In3GaAs3Sb (space group Pmm2), As(Sb)^0 defect, 32 atoms per supercell, pure elements as reference / BLYP (remark: doubtful: it includes the strain energy of another functional's geometry) / ΔE_f -0.73 eV
NbRuNiAl (space group F-43m) / PBEsol / elastic modulus C44 94.96 GPa / Hill-averaged Poisson ratio 0.422